ωB97M-V//ωB97X-D3(BJ) gives the splitting of a free GaF2 molecule into neutral GaF and F fragments (remark: not checked against measurements) a bond dissociation energy at 0 K of 2.82 eV.
HSE predicts that a substitutional Ni impurity at the In site (NiIn) in bixbyite diindium trioxide (at the 8a Wyckoff position with 6 O nearest neighbours, average distance 2.18 Å) (remark: this method missed its lab check) has a highest stable charge of 1 e and a lowest stable charge of -1 e.
r²SCAN gives an In atom (bonded to 5 O; 2.96 Å from the defect) at an O vacancy holding two H (charge +2; as one H on metal and a hydroxyl; the missing O was bonded to 1 In, 1 Ga and 1 Zn; nearest metals Zn at 1.9 Å, Ga at 2.0 Å, In at 2.5 Å, Ga at 2.7 Å and Ga at 3.1 Å) in non-crystalline InGaZnO4 (remark: such values missed their lab check, which had only other elements; a learned potential made the glass) a quadrupole coupling C_Q of ¹¹⁵In of 174 MHz and a field-gradient asymmetry η of 0.77.
PBE0-D3(BJ)//ωB97X-D3(BJ) predicts that the gas-phase dissociation AlCl(NEtMe) → Al(NEtMe) + Cl (remark: not checked against measurements) has a bond dissociation energy at 0 K of 3.43 eV.
B2GP-PLYP-D3(BJ)//ωB97X-D3(BJ) gives gaseous [GaI3]2 (name: gallium triiodide dimer) a vertical ionization energy of 8.97 eV.
HSE predicts that the wurtzite polymorph of GaN with 2.08 vacancies per 100 cation sites charge-balanced by 2.08 vacancies per 100 N sites (Ga47N47 supercell, cell shape and volume relaxed to zero stress) (remark: not checked against measurements) has a longitudinal sound speed along c at open circuit of 7.88 km/s.
harmonic transition-state theory on optB88-vdW//rev-vdW-DF2 predicts that the reaction cyclo[CH(O)CH2CHCHCHCH]* + O* → cyclo[CH(O)CHCHCHCHCH]* + OH* on Rh(111) (remark: the same calculation in rev-vdW-DF2 missed its lab check on barriers; a lower path, on which other bonds change too, may exist) has a log10 of the forward rate constant in s⁻¹ (200 °C, per site at unit coverages) of 1.1, a log10 of the forward rate constant in s⁻¹ (300 °C, per site at unit coverages) of 3.3, a log10 of the forward rate constant in s⁻¹ (400 °C, per site at unit coverages) of 4.8 and a log10 of the backward rate constant in s⁻¹ (300 °C, per site at unit coverages) of 0.7.
HSE06 ΔSCF on r2SCAN+rVV10 geometries predicts that a surface Zr atom (bonded to 5 F and 4 O; 2.1 Å below the surface's top heavy atom; one of 3 alike) of fluorinated monoclinic ZrO2(-111), with 18.0 F per nm² (remark: its lab check passed, but had no case like this; the surface is metastable, as it has a lower form; less sure for a transition metal in a compound) has a core-level Zr 3d5/2 binding-energy shift (relative to the substrate's own line) of 1.41 eV.
LAK on r2SCAN+rVV10 geometries predicts that 2H-WS2:Br (P63/mmc, [Br] = 7.7×10²⁰ cm⁻³, 2.08% of S sites) (layered bulk, neutral dopants in a periodic supercell, undoped r2SCAN+rVV10 lattice parameters, without SOC) (remark: not checked against measurements; its carriers are neither clearly free nor bound) has a dopant scattering potential for electrons (rms matrix element times cell volume, between states 0.66 Å⁻¹ apart and 0.00 eV from the band edge) of 54 eV Å³.
PBEsol on r2SCAN+rVV10 geometries gives Y in place of Hf paired with a vacancy of O at the head-to-tail 90° domain wall on (011) in polar orthorhombic (Pca21) HfO2 (a twin that exchanges b and c, by the operation (a,c,b), charge +1, defect at (0, 0, 0) and (0.25, -0.25, -0.25) of the non-polar parent's cell, 3-fold O site, one defect per 74 Å² of wall) (remark: not checked against measurements; the periodic cell distorts the wall's potential step; uncorrected for its images' field, which can attract the wall) a size of its energy difference between the two domains of 0.000 eV.
HSEsol gives an O–O defect pair (O_i–O_i) in quartz (silicon(IV) oxide) (P3221) (lowest-energy configuration for each charge state) (remark: not checked against measurements) a transition level above valence band (-1/-2) of 5.19 eV, a pressure coefficient of the transition level's height above the valence band (-1/-2) of -44 meV/GPa and a pressure coefficient of the transition level's depth below the conduction band (-1/-2) of 148 meV/GPa.
r2SCAN ΔSCF on r2SCAN+rVV10 geometries gives an Al atom (bonded to 3 C, and to 3 Ru of the surface) of intact adsorbed AlMe3 on bare (0001)-oriented ruthenium surface (areal coverage of 0.99 per square nanometer) (remark: not checked against measurements; at best metastable, as a reacted form is lower) a core-level Al 2p3/2 binding-energy shift (relative to Al bonded to 3 C in gaseous AlMe3, after adding the adsorbate-free surface's work function) of -1.67 eV, an initial-state part of the Al 2p3/2 shift (relative to Al bonded to 3 C in gaseous AlMe3, after adding the adsorbate-free surface's work function) of 1.41 eV and a final-state (screening) part of the Al 2p3/2 shift (relative to Al bonded to 3 C in gaseous AlMe3, after adding the adsorbate-free surface's work function) of -3.08 eV.